Computed values

ZnAl4 (R-3m); r2SCAN meta-GGA; interband imaginary permittivity ε″ at 0.5 eV: 127; interband imaginary permittivity ε″ at 0.75 eV: 93; interband imaginary permittivity ε″ at 1 eV: 65; interband imaginary permittivity ε″ at 1.25 eV: 39; interband imaginary permittivity ε″ at 1.5 eV: 30; interband imaginary permittivity ε″ at 2 eV: 32
KNaV2O6 (C2/c); r2SCAN meta-GGA; electron m* at 6° relative to the a–b plane normal: 8.5 m_e; conduction-band effective mass along b: 17 m_e; m<sub>e</sub>* (6° from [100]): 38 m_e
BiTiBO<sub>5</sub> (No. 15); r2SCAN meta-GGA; crystal density: 6.68 g/cc
CeNiScSe<sub>3</sub> (No. 63); r2SCAN meta-GGA; 5d-projected local density of states at the Fermi level per eV per cerium atom: 0.028; 4f-projected local density of states at the Fermi level per eV per cerium atom: 0.029; 3d-projected local density of states at the Fermi level per eV per nickel atom: 0.047; 3d-projected local density of states at the Fermi level per eV per scandium atom: 0.052; 4p-projected local density of states at the Fermi level per eV per selenium atom: 0.006
C<sub>15</sub>H<sub>19</sub>CoO (No. 2); r²SCAN+rVV10 shifted to the HSE06 gap; refractive index extrapolated to infinite wavelength: 1.79; clamped-ion dielectric permittivity ε(∞): 3.19; RI at 589 nm: 1.84; long-wavelength Δn: 0.185; optical birefringence at 589 nm: 0.251; constringence: 19
Sc3NbRu4 (I4/mmm); r2SCAN meta-GGA; average Bader volume per Sc atom: 9.8 Å3; average Bader volume per Nb atom: 13.8 Å3; average Bader volume per Ru atom: 21.4 Å3
EuBr<sub>3</sub>·6H<sub>2</sub>O (No. 13); r²SCAN+rVV10; electron density-of-states effective mass: 17 m_e; conduction band effective density of states N<sub>c</sub> at 300 K: 1.8e+21 cm⁻³; gap to the next-higher conduction band in the same spin channel: 0.00 eV; separation between E<sub>c</sub>↑ and E<sub>c</sub>↓: 3.98 eV; effective hole mass: 7.6 m_e; hole density-of-states effective mass: 5.9 m_e
Gd(HF)(BF<sub>4</sub>)<sub>2</sub>F (No. 11); r2SCAN meta-GGA; mean net atomic charge of Gd from Bader analysis: 2.45 e; mean net atomic charge of B from Bader analysis: 2.53 e; mean net atomic charge of H from Bader analysis: 0.77 e; mean net atomic charge of F from Bader analysis: -0.83 e
Zr<sub>4</sub>BiSbP<sub>2</sub> (No. 187); r2SCAN meta-GGA; density of states at the Fermi level: 0.25 per eV per atom
Sr<sub>2</sub>NiAg (No. 38); r2SCAN meta-GGA; nearest-neighbour bond length d(Ni–Ag): 2.61 Å; nearest-neighbour bond length d(Sr–Ni): 3.18 Å; nearest-neighbour bond length d(Sr–Ag): 3.19 Å
GaSi<sub>3</sub>C<sub>3</sub>N (No. 6); r2SCAN meta-GGA; bulk modulus K: 221 GPa
tetragonal ErFe4Ge2 (P42/mnm); r2SCAN meta-GGA; magnetic moment at the erbium sites with 4f moments omitted: -0.14 μ_B; magnetic moment at the iron sites with 4f moments omitted: 2.67 μ_B; magnetic moment at the germanium sites with 4f moments omitted: -0.07 μ_B